Computed values

Compound, Symmetry, System, Method, Volume per atom [Å^3/atom]
W₂AlC, #194, -1.5% (10-10) biaxial strain, r²SCAN, 13
TiNb₂, #65, -, HSE06, 18